DFT results

Y5Si3 in P63/mcm by DFT-HSE06 → density of states N(E) averaged over approximately E_F ± 0.4 eV 0.435 states/eV per atom
hexagonal La₂Cu₃Si in P6₃/mmc by DFT-r2SCAN → density of states N(E) averaged over approximately E_F ± 0.4 eV 0.405 states/eV per atom
IrCo3Ag3Cu in P-4m2, Zn substituting for Ir, 1 in 4 by DFT-r2SCAN → density of states N(E) averaged over approximately E_F ± 0.4 eV 0.640 states/eV per atom, spin polarisation of the electronic states near the Fermi level -60.52 %, net spin magnetisation per cell 25.74 μB, maximum local spin moment 2.070 μB
hexagonal CoPd in P6̄m2, Ni on the Pd site (Ni_Pd) (site 1 of 2), Ni doping level: 25% by DFT-PBEsol → density of states N(E) averaged over approximately E_F ± 0.4 eV 1.087 states/eV per atom, spin polarisation of the electronic states near the Fermi level -61.31 %, net spin magnetisation per cell 8.7 μB, maximum local spin moment 1.907 μB
tetragonal Ag₃Cu₂ in P4/mmm, Pd on the Ag site (Pd_Ag) (next to 12 Ag), 1 in every 24 substituted by r2SCAN+rVV10 → density of states N(E) averaged over approximately E_F ± 0.4 eV 0.273 states/eV per atom
tetragonal Hf₂Ge in I4/mcm, Cu on the Ge site (Cu_Ge), 1 in every 8 substituted by DFT-PBEsol → density of states N(E) averaged over approximately E_F ± 0.4 eV 0.641 states/eV per atom
A15 Mo₃Ir, Pd on the Mo site (Pd_Mo), 1 in every 24 substituted by optPBE-vdW → density of states N(E) averaged over approximately E_F ± 0.4 eV 0.988 states/eV per atom
orthorhombic NbMoSi in Pnma, neutral Mo vacancy (V_Mo), simulation box of 24 atoms by mBEEF → density of states N(E) averaged over approximately E_F ± 0.4 eV 0.545 states/eV per atom